DFT results

With PBEsol, we obtain for InNdOS (P4/nmm) a DOS within ~0.2 eV of EF of 1.648 states/eV per atom, a spin polarization near EF of 91.19 % and a maximum spin magnetic moment on a single atom of 2.753 μ_B. With vdW-DF2, we obtain for ordered AgAsS1.5Te1.5 (Cm) (constrained to the Ag2Sb2S3Te3 lattice) a DOS within ~0.2 eV of EF of 0.426 states/eV per atom. Calculations on NiAs-type molybdenum mononitride (sheared by +6.75% between the [11-20] and [0001] axes) with PBEsol yield a DOS within ~0.2 eV of EF of 0.481 states/eV per atom, a mean magnitude of the group velocity on the Fermi surface of 6.593 10⁵ m/s, an elastic strain energy of 41.23 meV/atom and a shearing stress of 19.68 GPa. Calculations on CdSb2Sn (P3m1) with vdW-DF-C09 yield a DOS within ~0.2 eV of EF of 0.248 states/eV per atom.